Calculated properties

monoclinic Ni3V3As2 [C2] | PBE | net magnetic moment 0.00 μB per atom
orthorhombic NiFeMnO4 [Imma], uniaxially strained by +0.8% along [100] | PBEsol | net magnetic moment 0.14 μB per atom
L12 Ni3Mn [Pm-3m] | PBE | net magnetic moment 1.23 μB per atom [experiment: saturation moment per atom 1.1 μB (Cu3Au type, 0 K, ordered)]
LiLaVAs2 [Pmmm], +1.2% biaxial strain in the (100) plane | LDA | net magnetic moment 0.37 μB per atom